Crystal	Space group	Case	measured	Functional	CBM depth below vacuum [eV]
NaN3	R-3m	(10-10) surface, 10.5 Å film	-	HSE06 hybrid DFT	2.2
Cs2ZrCl4Br2	C2/m	(001)-oriented surface, 12.2 Å film	-	DFT-LDA	3.5
Al2O3	C2/c	(010)-oriented surface, 8.6 Å film	Al2O3 (amorphous): electron affinity = 3 eV	HSEsol	3.1
Ba2HgAsSb	P21/m	(010)-oriented surface, 7.1 Å film	-	HLE16	3.4